Compound & Case & Theory & Remark & log10 of the uptake rate ratio of Cu(111) to SiO2 at 150 °C & log10 of the uptake rate ratio of Cu(111) to SiO2 at 250 °C & log10 of the uptake rate ratio of Cu(111) to SiO2 at 350 °C \\
\hline
bare Cu(111) versus amorphous SiO2 with 4.1 OH per nm² & initial uptake of (cyclopentadienyl)tris(dimethylamido)hafnium with no inhibitor, precursor at 10 Pa & transition-state theory on rev-vdW-DF2//r2SCAN+rVV10 (no better than guessing on published processes) & this method missed its lab check on sticking probabilities; first steps on ideal surfaces, not a film's selectivity; one patch of a glass that a learned potential made; the slab has a lower form; this approach missed its lab check on selectivity; uptake on Cu(111) may be too high & -1.6 & -2.5 & -3.1 \\